{"formula": "Ag3Bi3S8Zr", "sg": "R-3m", "case": "neutral Ag on the Bi site (Ag_Bi), pure-element reservoirs, 30-atom supercell", "xc": "DFT-LDA", "remark": "doubtful: it includes the strain energy of another functional's geometry", "formation enthalpy [eV]": 1.59}
{"formula": "ordered Sr0.5Ca0.5Te2", "sg": "P4/nbm", "case": "neutral Ca on the Te site (Ca_Te), pure-element reservoirs, 24-atom supercell", "xc": "AM05", "remark": "doubtful: it includes the strain energy of another functional's geometry", "formation enthalpy [eV]": -0.72}
{"formula": "Ni3Ta", "sg": "Pm-3n", "case": "neutral Ta-site vacancy (V_Ta), in the nickel-rich limit, using a cell of 32 atoms", "xc": "PET-OMat-S (machine-learned potential)", "formation enthalpy [eV]": 2.76}
{"formula": "Al3Au2Hf2IrZr", "sg": "Amm2", "case": "neutral Hf on the Al site (Hf_Al) (site 2 of 2), pure-element reservoirs, 36-atom supercell", "xc": "HSE06 hybrid DFT", "remark": "doubtful: it includes the strain energy of another functional's geometry", "formation enthalpy [eV]": 1.29}
{"formula": "In3Se8TiZr3", "sg": "R-3m", "case": "neutral In-site vacancy (V_In), pure-element reservoirs, 30-atom supercell", "xc": "PET-MAD-S 1.6 (machine-learned potential)", "formation enthalpy [eV]": -0.45}
{"formula": "Mg5Sr", "sg": "P4/mmm", "case": "neutral Sr-site vacancy (V_Sr), in the magnesium-rich limit, using a cell of 54 atoms", "xc": "MS-PBEl", "formation enthalpy [eV]": 1.20}
{"formula": "ordered Sn0.25Si0.25Ge0.5", "sg": "P1", "case": "neutral Ge-site vacancy (V_Ge) (site 3 of 8), pure-element reservoirs, 32-atom supercell", "xc": "PET-OMat-S (machine-learned potential)", "formation enthalpy [eV]": 1.77}
{"formula": "Ta11Mo5", "sg": "Pm", "case": "neutral Mo-on-Ta antisite (site 2 of 8), 32-atom cell, Ta-rich", "xc": "HSE06 hybrid DFT", "remark": "doubtful: it includes the strain energy of another functional's geometry", "formation enthalpy [eV]": -0.16}